Calculated properties

gaseous MgCl(NiPr2) by PBE0-D3(BJ) => molecular dipole moment 2.95 D, ε_HOMO -5.77 eV, calculated HOMO-LUMO energy gap 4.86 eV, E_ZPVE 510.7 kJ/mol, S°(298 K) 461 J/(mol K), strongest infrared absorption peak, harmonic wavenumber 1234 cm⁻¹
isolated neutral Se–Zr diatomic system, lowest electronic state found, positive when Zr carries the partial positive charge by scalar-relativistic r2SCAN => net electric dipole at a pair distance of 0.3 Å -2.02 D, net electric dipole at a pair distance of 0.35 Å -0.18 D, net electric dipole at a pair distance of 0.4 Å 1.08 D, net electric dipole at a pair distance of 0.45 Å 0.60 D, net electric dipole at a pair distance of 0.5 Å 3.01 D, net electric dipole at a pair distance of 0.6 Å 2.29 D
gaseous AlMe2(OH), name: hydroxodimethylaluminium by ωB97M-V without VV10//ωB97X-D3(BJ) => electric dipole moment 1.30 D
isolated neutral K–Y diatomic system, lowest electronic state found, positive when Y carries the partial positive charge by scalar-relativistic r2SCAN => net electric dipole at a pair distance of 2 Å -2.93 D, net electric dipole at a pair distance of 2.2 Å -3.57 D, net electric dipole at a pair distance of 2.4 Å -4.24 D, net electric dipole at a pair distance of 2.6 Å -4.72 D, net electric dipole at a pair distance of 2.8 Å -5.06 D, net electric dipole at a pair distance of 3 Å -5.38 D
gaseous CCl3O, name: trichloromethoxy radical by ωB97M-V without VV10//ωB97X-D3(BJ) => electric dipole moment 0.79 D
gaseous ZrF3(OH) by PBE0-D3(BJ) => molecular dipole moment 2.59 D, ε_HOMO -10.29 eV, calculated HOMO-LUMO energy gap 9.57 eV, E_ZPVE 47.8 kJ/mol, S°(298 K) 351 J/(mol K), strongest infrared absorption peak, harmonic wavenumber 665 cm⁻¹
gaseous SiCl2FSiF3 by ωB97X-D3(BJ) => electric dipole moment 0.72 D
gaseous TiCl3(NH3), name: amminetrichlorotitanium by ωB97M-V without VV10//ωB97X-D3(BJ) => electric dipole moment 5.21 D
isolated neutral Ge–Pt diatomic system, lowest electronic state found, positive when Pt carries the partial positive charge by scalar-relativistic r2SCAN => net electric dipole at a pair distance of 0.35 Å -0.12 D, net electric dipole at a pair distance of 0.4 Å 0.31 D, net electric dipole at a pair distance of 0.45 Å -2.84 D, net electric dipole at a pair distance of 0.5 Å -4.52 D, net electric dipole at a pair distance of 0.6 Å -3.62 D, net electric dipole at a pair distance of 0.7 Å -2.84 D
isolated neutral H–B diatomic system, lowest electronic state found, positive when B carries the partial positive charge by scalar-relativistic r2SCAN => net electric dipole at a pair distance of 0.25 Å -1.34 D, net electric dipole at a pair distance of 0.3 Å -1.67 D, net electric dipole at a pair distance of 0.35 Å -1.94 D, net electric dipole at a pair distance of 0.4 Å -2.15 D, net electric dipole at a pair distance of 0.45 Å -2.31 D, net electric dipole at a pair distance of 0.5 Å -2.43 D
gaseous SiBr(OMe)3 by PBE0-D3(BJ) => molecular dipole moment 0.20 D, ε_HOMO -8.30 eV, calculated HOMO-LUMO energy gap 8.09 eV, E_ZPVE 342.8 kJ/mol, S°(298 K) 454 J/(mol K), strongest infrared absorption peak, harmonic wavenumber 1157 cm⁻¹
an isolated pair of neutral Sr and Ir atoms, lowest electronic state found, positive if the Ir end is positive by scalar-relativistic r2SCAN => net electric dipole at a pair distance of 0.35 Å -2.23 D, net electric dipole at a pair distance of 0.4 Å -2.96 D, net electric dipole at a pair distance of 0.45 Å -2.21 D, net electric dipole at a pair distance of 0.5 Å -0.49 D, net electric dipole at a pair distance of 0.6 Å -1.45 D, net electric dipole at a pair distance of 0.7 Å -3.48 D
gaseous Ta(C8H5F3NO)(OiPr)4 (C8H5F3NO has SMILES [O-]C(=Cc1ccccn1)C(F)(F)F), from the crystal with space group P21/c, 4 formula units per primitive cell, hypothetical packing copied from the Nb analogue by rev-vdW-DF2 => electric dipole moment 4.67 D, mean bond length ⟨d(Ta–O)⟩ 1.952 Å, mean bond length ⟨d(Ta–N)⟩ 2.367 Å
gaseous ZnH(OMe), name: hydrido(methoxo)zinc by ωB97M-V without VV10//ωB97X-D3(BJ) => electric dipole moment 1.16 D
gaseous WH, name: tungsten monohydride by ωB97M-V without VV10//ωB97X-D3(BJ) => electric dipole moment 2.09 D
isolated neutral Kr–Ta diatomic system, lowest electronic state found, positive when Ta carries the partial positive charge by scalar-relativistic r2SCAN => net electric dipole at a pair distance of 0.8 Å -2.87 D, net electric dipole at a pair distance of 0.9 Å -2.10 D, net electric dipole at a pair distance of 1 Å -1.43 D, net electric dipole at a pair distance of 1.1 Å -1.66 D, net electric dipole at a pair distance of 1.2 Å -0.81 D, net electric dipole at a pair distance of 1.3 Å -0.54 D
gaseous Nb(N(CH3)2)5 by PBE0-D3(BJ) => μ 0.57 D, ε_HOMO -5.46 eV, calculated HOMO–LUMO energy gap 4.81 eV, zero-point energy, E_ZPE 1075.6 kJ/mol, S°(298 K) 667 J/(mol K)
isolated neutral B–As diatomic system, lowest electronic state found, positive when As carries the partial positive charge by scalar-relativistic r2SCAN => net electric dipole at a pair distance of 0.1 Å 1.59 D, net electric dipole at a pair distance of 0.125 Å -0.02 D, net electric dipole at a pair distance of 0.15 Å 0.18 D, net electric dipole at a pair distance of 0.2 Å 1.31 D, net electric dipole at a pair distance of 0.25 Å 2.39 D, net electric dipole at a pair distance of 0.3 Å 3.32 D
gaseous SiBr2, name: dibromosilylene by ωB97M-V without VV10//ωB97X-D3(BJ) => electric dipole moment 1.04 D, mean static electronic polarisability 11.1 Å^3
gaseous Os(PF3)4 by PBE0-D3(BJ) => molecular dipole moment 1.18 D, ε_HOMO -7.13 eV, calculated HOMO-LUMO energy gap 3.61 eV, E_ZPVE 114.7 kJ/mol, S°(298 K) 615 J/(mol K), strongest infrared absorption peak, harmonic wavenumber 913 cm⁻¹
an isolated pair of neutral Sc and Rb atoms, lowest electronic state found, positive if the Rb end is positive by scalar-relativistic r2SCAN => net electric dipole at a pair distance of 1.2 Å -0.18 D, net electric dipole at a pair distance of 1.3 Å 0.09 D, net electric dipole at a pair distance of 1.4 Å 0.36 D, net electric dipole at a pair distance of 1.5 Å 0.77 D, net electric dipole at a pair distance of 1.6 Å 1.30 D, net electric dipole at a pair distance of 1.8 Å 2.29 D
gaseous acnac, name: the neutral radical of the 4-methylamino-3-penten-2-onato ligand by ωB97M-V without VV10//ωB97X-D3(BJ) => electric dipole moment 1.33 D
gaseous Ni(CH3N(CH3)CH2C(CH3)O)(dmap), dmap: 1-dimethylamino-2-propoxide by ωB97X-D3(BJ) => electric dipole moment 7.06 D
isolated neutral Co–Br diatomic system, lowest electronic state found, positive when Br carries the partial positive charge by scalar-relativistic r2SCAN => net electric dipole at a pair distance of 2 Å -3.63 D
gaseous SeMe(NMe2) by PBE0-D3(BJ) => molecular dipole moment 1.78 D, ε_HOMO -6.19 eV, calculated HOMO-LUMO energy gap 5.88 eV, E_ZPVE 313.5 kJ/mol, S°(298 K) 356 J/(mol K), strongest infrared absorption peak, harmonic wavenumber 2970 cm⁻¹
gaseous InMe2(CF3), name: dimethyl(trifluoromethyl)indium by ωB97M-V without VV10//ωB97X-D3(BJ) => electric dipole moment 3.74 D
gaseous Ti(NHMe)4, name: tetrakis(methylamido)titanium by ωB97M-V without VV10//ωB97X-D3(BJ) => electric dipole moment 0.40 D
gaseous Ag(hfac)(PH3), hfac: hexafluoroacetylacetonato by PBE0-D3(BJ) => molecular dipole moment 7.60 D, ε_HOMO -7.10 eV, calculated HOMO-LUMO energy gap 5.18 eV, E_ZPVE 245.3 kJ/mol, S°(298 K) 574 J/(mol K), strongest infrared absorption peak, harmonic wavenumber 1186 cm⁻¹
gaseous Pt(O2CH), name: (formato)platinum by ωB97M-V without VV10//ωB97X-D3(BJ) => electric dipole moment 1.52 D
gaseous GeCpCl3 by PBE0-D3(BJ) => molecular dipole moment 2.60 D, ε_HOMO -7.07 eV, calculated HOMO-LUMO energy gap 5.08 eV, E_ZPVE 231.2 kJ/mol, S°(298 K) 428 J/(mol K), strongest infrared absorption peak, harmonic wavenumber 790 cm⁻¹
gaseous Al(NHSiH2NHSiH2OCH(CH3)2)(CH3)2 by ωB97X-D3(BJ) => electric dipole moment 3.86 D
isolated neutral Be–I diatomic system, lowest electronic state found, positive when I carries the partial positive charge by scalar-relativistic r2SCAN => net electric dipole at a pair distance of 0.45 Å 3.75 D, net electric dipole at a pair distance of 0.5 Å 3.74 D, net electric dipole at a pair distance of 0.6 Å 3.23 D, net electric dipole at a pair distance of 0.7 Å -0.56 D, net electric dipole at a pair distance of 0.8 Å 0.49 D, net electric dipole at a pair distance of 0.9 Å 1.68 D